First-principles data

Task: estimate the r²SCAN+rVV10 result for C4H3N3O4Zn in Pca21.
Answer: formation energy from the elements -0.43 eV per atom

Task: estimate the r²SCAN+U+rVV10 result for Mn2SnCl6 in P-31m.
Answer: formation energy from the elements -1.45 eV per atom

Task: estimate the r2SCAN result for orthorhombic strontium iridium oxide Sr2IrO3 in Immm, no. 71.
Answer: Vzz at the Sr nucleus -0.21 ×10²¹ V/m², electric field gradient asymmetry η at the strontium nucleus 0.87, unsigned quadrupole coupling constant (QCC) of Sr 1.55 MHz and position of the highest-frequency peak in the strontium NQR spectrum 0.242 MHz

Task: estimate the r2SCAN result for rhombohedral V-Ni compound VNi6 in R-3m, no. 166.
Answer: imaginary part of the interband dielectric function at 3 eV 14 and imaginary part of the interband dielectric function at 5 eV 6.0

Q: What does r2SCAN give for Y8Ge5As in I-4?
A: The mean Bader charge on yttrium atoms is 1.60 e, the mean Bader charge on germanium atoms is -2.17 e and the mean Bader charge on arsenic atoms is -1.97 e.

Task: estimate the r2SCAN result for orthorhombic SrEuO4B in Pnma, no. 62.
Answer: Eu 5d PDOS per atom integrated over occupied states 1.1, occupied Eu 5d band center relative to the valence band maximum -2.97 eV, Eu 4f PDOS per atom integrated over occupied states 6.2, occupied Eu 4f band center relative to the valence band maximum -0.95 eV, B 2p PDOS per atom integrated over occupied states 1.0 and occupied B 2p band center relative to the valence band maximum -4.88 eV

Task: estimate the r2SCAN result for monoclinic magnesium platinum silicide MgPt2Si2 in C2/m, no. 12.
Answer: theoretical energy gap including spin-orbit interaction 0.00 eV

Q: What does r2SCAN give for Rb2Ni2PtS4 in Fmmm?
A: The hole effective mass along a is 4.9 m0, the hole eff. mass (b direction) is 6.2 m0 and the hole effective mass along [001] is 25 m0.

Q: What does r2SCAN give for tetragonal strontium iridium silicide SrIr4Si2 in P42/mnm, no. 136?
A: The formation energy from the elements is -0.64 eV per atom.

Task: estimate the r2SCAN result for tetragonal Zr-V-Mn compound ZrV4Mn5 in P4/mmm, no. 123.
Answer: wavelength of the dip in R(λ) 470 nm and R at the reflectance dip 47 %

Task: estimate the r2SCAN result for Ni3Cu in R-3m.
Answer: partial DOS of Ni 3d states at EF per eV and Ni atom 1.17 and partial DOS of Cu 3d states at EF per eV and Cu atom 0.17

Q: What does r2SCAN give for orthorhombic La-Zn-Sn compound La6Zn5Sn in Cmmm, no. 65?
A: The DOS at the Fermi level is 1.12 per eV per atom.

Task: estimate the r2SCAN result for tetragonal Y-Ti-Co-Ir compound YTi2CoIr in I4mm, no. 107.
Answer: Co–Ir nearest-neighbor distance 2.38 angstrom, Ti–Co nearest-neighbor distance 2.43 angstrom and Y–Ir nearest-neighbor distance 3.15 angstrom

Task: estimate the r²SCAN shifted to the HSE06 gap result for Cs3CaHg2F9 in P-3m1.
Answer: photon energy hν at the 1 per micron onset of direct absorption 4.23 eV, theoretical onset energy in excess of the band gap Eg 0.19 eV, photon energy hν at the 10 per micron onset of direct absorption 5.90 eV, α at 589 nm (direct transitions only) 0.00 per μm and photovoltaic efficiency limit of a 0.5 μm film from direct optical transitions 0.0 %

Task: estimate the r2SCAN result for orthorhombic magnesium palladium antimonide Mg6Pd5Sb in Immm, no. 71.
Answer: N(EF) including spin-orbit coupling 0.29 per eV per atom

Measurements on SrClF (P4/nmm) find a bulk modulus of 61 GPa.
Q: What does r2SCAN give for matlockite-type strontium chloride fluoride in P4/nmm, no. 129?
A: The shear modulus is 27.6 GPa, the Young's modulus is 70.8 GPa, the ν is 0.28, the crystallographic density Dx is 3.97 g/cm^3, the bulk modulus under hydrostatic loading is 54.3 GPa and the A^U is 0.26.

Q: What does r2SCAN give for rhombohedral lithium magnesium tin chloride Li2MgSnCl6 in R3, no. 146?
A: The theoretical band-gap energy is 3.91 eV.

Task: estimate the r²SCAN+U result for monoclinic Ti3O13P3 in P21/m, no. 11.
Answer: electron band mass 8.60 m0

Task: estimate the r2SCAN result for orthorhombic lanthanum ruthenium germanide LaRuGe2 in Pnma, no. 62.
Answer: ⟨ε2^inter⟩ (800–2500 nm) 36

Task: estimate the r2SCAN result for orthorhombic lanthanum aluminum silicide La2AlSi3 in Imm2, no. 44.
Answer: partial DOS of La 5d states at EF per eV and La atom 0.40, partial DOS of La 4f states at EF per eV and La atom 0.11, partial DOS of Al 3p states at EF per eV and Al atom 0.15 and partial DOS of Si 3p states at EF per eV and Si atom 0.16

Task: estimate the r2SCAN result for orthorhombic Ba-Pd-In compound BaPd3In in Imma, no. 74.
Answer: 11 component of the elastic stiffness tensor in Voigt notation 101 GPa, 12 component of the elastic stiffness tensor in Voigt notation 39.8 GPa, 13 component of the elastic stiffness tensor in Voigt notation 65.5 GPa, 22 component of the elastic stiffness tensor in Voigt notation 75.9 GPa, 23 component of the elastic stiffness tensor in Voigt notation 47.4 GPa and 33 component of the elastic stiffness tensor in Voigt notation 135 GPa

Task: estimate the r2SCAN result for hexagonal Ca-Al compound Ca4Al5 in P63/mmc, no. 194 (remark: metallic, and in good metals electrons carry most of the heat).
Answer: Pugh's ductility index (B/G) 1.60, vl 6.08 km s⁻¹, shear wave velocity 3.55 km s⁻¹, mean sound velocity vm 3.94 km s⁻¹, TD 400 K and minimum lattice thermal conductivity 0.85 W/(m K)

Task: estimate the r2SCAN result for tetragonal Hf-Nb-Al compound HfNbAl2 in P4/mmm, no. 123.
Answer: colour parameter L* 75, a* value 6, b* 2 and CIELAB chroma 6

Task: estimate the r2SCAN result for orthorhombic chromium phosphide Cr4P3 in Cmcm, no. 63.
Answer: partial DOS of Cr 3d states at EF per eV and Cr atom 0.71 and partial DOS of P 3p states at EF per eV and P atom 0.16

Task: estimate the r²SCAN+U result for monoclinic actinium copper palladium oxide Ac2CuPdO6 in P21/c, no. 14.
Answer: volume 12.9 Å3/atom

Task: estimate the r2SCAN result for Mn2GaGe in I4mm.
Answer: intraband plasma frequency 3.53 eV, RMS Fermi velocity 4.99 ×10⁵ m/s, electrical resistivity times electron MFP 22.1 ×10⁻¹⁶ Ω m², minimum plasma frequency 1.15 eV, plasma frequency along the direction where it is highest 4.25 eV and ρλ along the most favorable axis 15.5 ×10⁻¹⁶ Ω m²

Q: What does r²SCAN+rVV10 give for triclinic C12H9ClMnN8 in P-1, no. 2?
A: The Pugh's ductility index (B/G) is 3.03, the vl is 3.48 km s⁻¹, the shear wave velocity is 1.66 km s⁻¹, the mean sound velocity vm is 1.87 km s⁻¹, the TD is 251 K and the minimum lattice thermal conductivity is 0.77 W/(m K).

Q: What does r2SCAN give for triclinic CsH3P2O7·H2O in P-1, no. 2?
A: The 45 component of the elastic stiffness tensor in Voigt notation is 0.5 GPa, the 46 component of the elastic stiffness tensor in Voigt notation is -1.1 GPa and the 56 component of the elastic stiffness tensor in Voigt notation is -1.0 GPa.

Q: What does r2SCAN give for Y3Au7Sn3 in P63/m?
A: The σ_abs/V for a small spherical nanoparticle in water at λ = 400–700 nm is 15 μm²/μm³ and the σ_abs/V for a small spherical nanoparticle in water at λ = 700–1350 nm is 5.1 μm²/μm³.

Task: estimate the r2SCAN result for hexagonal Mg-Ni-In compound Mg2Ni3In3 in P63/mcm, no. 193.
Answer: Ni–In nearest-neighbor distance 2.60 angstrom and Mg–Ni nearest-neighbor distance 2.68 angstrom

Q: What does r²SCAN+U give for triclinic lithium cobalt fluoride LiCoF6 in P-1, no. 2?
A: The electron density-of-states effective mass is 16 m0, the effective density of states in the conduction band at 300 K is 1.6e+21 per cm³, the spacing of the two lowest conduction bands in the spin channel of the CBM is 0.01 eV, the hole effective mass is 9.5 m0, the m*_DOS,h is 13 m0 and the effective density of states at the valence band edge at 300 K is 1.2e+21 per cm³.

Task: estimate the r2SCAN result for orthorhombic Sr-Co-Al compound SrCo2Al3 in Cmcm, no. 63.
Answer: maximum spin moment within an atomic sphere 1.34 μ_B